MgZnO$_2$ [Pmc2$_1$, no. 26], Ru-on-Mg substitution, ordered alloy, under the most favorable growth conditions for the defect, Δμ_Ru = 0 eV and Δμ_Mg = -4.15 eV relative to the elemental phases
functional: r²SCAN with HSE06 band edges
remark: the host itself is unstable; the chemical potentials are unsure; not checked against measurements
formation energy with Fermi level at valence band top (charge +2): -1.92 eV
formation energy with Fermi level at valence band top (charge +1): -0.21 eV
formation energy with Fermi level at valence band top (charge 0): 2.73 eV
formation energy with Fermi level at valence band top (charge -1): 6.94 eV
formation energy with Fermi level in mid gap: 1.72 eV

GaAlSb$_2$ [P-4m2, no. 115], Ru-on-Ga substitution, ordered alloy, under the most favorable growth conditions for the defect, Δμ_Ru = -1.3 eV and Δμ_Ga = -0.41 eV relative to the elemental phases
functional: r²SCAN+rVV10 with HSE06 band edges
remark: not checked against measurements
formation energy with Fermi level at valence band top (charge +1): 2.73 eV
formation energy with Fermi level at valence band top (charge 0): 3.28 eV
formation energy with Fermi level at valence band top (charge -1): 4.15 eV
formation energy with Fermi level at valence band top (charge -2): 5.33 eV
formation energy with Fermi level at valence band top (charge -3): 7.20 eV
formation energy with Fermi level in mid gap: 3.28 eV

rhombohedral LaAlO3 [R-3c], W on La's site, in the growth that favours it most, with chemical potentials relative to the elements of 0 eV for W and -4.83 eV for La
functional: r²SCAN with HSE06 band edges
remark: not checked against measurements
formation energy with Fermi level at valence band top (charge +3): -4.35 eV
formation energy with Fermi level at valence band top (charge +2): -1.54 eV
formation energy with Fermi level at valence band top (charge +1): 0.63 eV
formation energy with Fermi level at valence band top (charge 0): 4.45 eV
formation energy with Fermi level at valence band top (charge -1): 9.17 eV
formation energy with Fermi level at valence band top (charge -2): 14.42 eV

luzonite Ga3AlAs4 [P-43m], F on As's site, an ordered alloy, in the growth that favours it most, with chemical potentials relative to the elements of -5.05 eV for F and -0.9 eV for As
functional: r²SCAN with HSE06 band edges
remark: not checked against measurements
formation energy with Fermi level at valence band top (charge +2): 1.61 eV
formation energy with Fermi level at valence band top (charge +1): 2.49 eV
formation energy with Fermi level at valence band top (charge 0): 2.91 eV
formation energy with Fermi level at valence band top (charge -1): 4.45 eV
formation energy with Fermi level at valence band top (charge -2): 5.70 eV
formation energy with Fermi level in mid gap: 2.91 eV

HfZrO$_4$ (HZO) [P-1, no. 2], Zn-on-Hf substitution, ordered alloy, under the most favorable growth conditions for the defect, Δμ_Zn = -2.18 eV and Δμ_Hf = -9.21 eV relative to the elemental phases
functional: r²SCAN with HSE06 band edges
remark: not checked against measurements
formation energy with Fermi level at valence band top (charge 0): 3.69 eV
formation energy with Fermi level at valence band top (charge -2): 6.12 eV
formation energy with Fermi level in mid gap: 0.74 eV

MgZnSe$_2$ [P-4m2, no. 115], Sb-on-Se substitution, ordered structure, atoms exchanged with the bulk elements
functional: HSE06
remark: not checked against measurements
formation energy with Fermi level at valence band top (charge -1): 4.83 eV

Ga$_7$AlAs$_8$ [F-43m, no. 216], Ge-on-Ga substitution, chemically ordered alloy, host site 4a with 4-fold As coordination, d$_{avg}$ = 2.46 Å, in the growth limit that most favors the defect, μ_Ge = -0.05 eV and μ_Ga = -0.83 eV vs. the elements
functional: r²SCAN with HSE06 band edges + a hydrogenic model with r²SCAN's band mass
remark: not checked against measurements
formation energy with Fermi level at valence band top (charge 0): 1.08 eV